Calculated properties

Task: estimate the PW6B95-D3(BJ)//ωB97X-D3(BJ) result for gaseous Co(NH2NH)(EtCp).
Answer: energy of the quartet relative to the doublet 24.5 kJ/mol